Calculated properties

compound; symmetry; method; ΔH_f [eV/atom]; measured
Y₂PtC; R3̄m, no. 166; DFT-r2SCAN; -0.74; -
B2 HfIr; Pm-3m; DFT-PBE; -0.85; HfIr (phase not stated): formation enthalpy -196.1 kJ/mol (crystal structure not reported)
Ta3Mn3SiB2; P-62m; DFT-r2SCAN; -0.52; -
ScFeGa₅; P4/mmm, no. 123; DFT-r2SCAN; -0.36; -
W₄NiB₄H; Immm, no. 71; DFT-r2SCAN; -0.26; -
Sr₂Al₂SiO₇; P2₁, no. 4; DFT-r2SCAN; -3.33; Sr2Al2SiO7 (P-421m): formation enthalpy -941.83 kcal/mol (298 K)
LaBiTe3; R3m; r²SCAN+rVV10; -0.98; -
Na₂PbTiO₄; P4/nmm, no. 129; DFT-r2SCAN; -2.22; -